When an O atom (bonded to 1 O at 1.45 Å and 2 Ga at 2.00 to 2.15 Å; 3.5 Å from the defect's centre; 5.2 Å into the amorphous InGaZnO4 from the interface) at a Ga vacancy with added 2 H (charge +1; 2.1 Å into the amorphous InGaZnO4 from the interface) in a stack of a-SiO₂ on a-InGaZnO₄ is calculated with HSE06 ΔSCF (remark: atoms' shifts narrowly missed their lab check; one small model of the interface; includes a wider rearrangement of the stack; an unsure alignment; atoms move off their sites), the EB − ⟨EB⟩ for O 1s (average taken inside the amorphous InGaZnO₄ without the defect) is 2.93 eV.
When an O atom (in Cl2H2O2W; bonded to H and W; accepting an H bond from O; one of 2 alike) of the adsorbed product of the step O-WCl3(OH)* + H2O → O-WCl2(OH)2* + HCl (earlier: WCl5 binds at O-H and loses Cl as HCl, then H2O replaces the grafted group's Cl with OH, releasing HCl) on α-cristobalite SiO2(101) with 4.9 single silanols per nm² (coverage 0.61 per nm²) is calculated with HSE06 ΔSCF on r²SCAN+rVV10 geometries (remark: not checked against measurements; the product may have lower forms), the XPS chemical shift of O 1s vs. O bonded to 2 H in H₂O(g) is -2.02 eV.
We ran LAK ΔSCF on r²SCAN geometries on an O atom (neighbours Zn at 1.92 Å (which has 3 O), Zn at 2.01 Å (4 O), Zn at 2.05 Å (4 O), Zn at 2.07 Å (6 O); 2.24 Å from the defect) at an O vacancy with one H 3.2 Å away (charge -1; as H on metal; the missing O was bonded to 4 Zn; the metals nearest to the vacant site are Zn at 1.5 Å, Zn at 1.6 Å, Zn at 2.0 Å, Zn at 2.7 Å and Zn at 3.2 Å) in a-InZnO (In:Zn = 1:3) (remark: not checked against measurements; a learned potential made the glass; it may ionize in a larger cell; metals trap two of the electrons, and in HSE06 such forms are almost never as stable as charge +1; without the cell's charged background, about 0.2 eV higher per unit of positive charge) and found that its ΔBE(O 1s) relative to the O mean in the defect-free film is -0.67 eV.
We ran PBEsol ΔSCF on r²SCAN geometries on Mg replacing Hf next to Nb replacing Hf in monoclinic HfO₂ (charge -1, atom: O with 1 Nb at 1.87 Å, 1 Hf at 2.08 Å and 1 Mg at 2.27 Å, 1.9 Å from the defect) (remark: such values missed their lab check) and found that its ΔEB(O 1s) relative to the same site in the perfect lattice is -0.10 eV and its O 1s BE shift referenced to the mean over O sites in the pristine host is -0.33 eV.